Computed values

hexagonal Au4Mg6Sr (P-6m2) by HSE06 → average DOS within approximately ±0.4 eV of the Fermi level 0.383 states/eV per atom
Hf2Ta3 (C2/m), (001) surface, 11.6 Å film by r²SCAN → average DOS within approximately ±0.2 eV of the Fermi level 1.145 states/eV per atom
tetragonal MgRbSb (P4/nmm) by TM → effective mass of electrons 0.29 m0
orthorhombic ordered Na0.8Li0.2I (Immm) by PBEsol → bulk modulus K 18 GPa
monoclinic B3Cd5FO9 (Cm), neutral B vacancy (site 2 of 2), 36-atom supercell, referenced to the pure elements by HSE06 (remark: doubtful: it includes the strain energy of another functional's geometry) → E_f 8.52 eV
monoclinic Co2Cu2Se8SnTi (C2/m) by HSE06 → average volume per atom 20.2 A^3/atom
CaSc2SiN4 (Cmcm), neutral Sc vacancy, 48-atom cell by PBEsol+SOC (remark: doubtful: the moment doesn't fit the electron count, so bands are partly filled on this k-mesh) → total magnetic moment per cell 2.348 μB, max. atomic spin moment ms 0.370 μB, largest single-atom μ_orb (magnitude) 0.001 μB
monoclinic Al4CaPt (P2_1/m), In dopant on an Al site (4-fold site), substituted fraction x = 1/16 by PBEsol → substitution energy E_sub 0.66 eV
V2Rh9Al (P4/mmm), Zn substituting for Al, 1 in 4 by r²SCAN → average DOS within approximately ±0.4 eV of the Fermi level 0.773 states/eV per atom
monoclinic CuNiZr2 (P2_1/m) by r2SCAN+rVV10 → ΔEf -0.30 eV per atom
rhombohedral HgS3Zn2 (R3), neutral Hg vacancy (site 2 of 2), 24-atom supercell, referenced to the pure elements by PBEsol → E_f 2.66 eV
MgRh5Zn4 (P4/mmm), (110) surface, 6.4 Å film by HSE06 (remark: doubtful: it includes the strain energy of another functional's geometry) → surface energy 1.82 J/m^2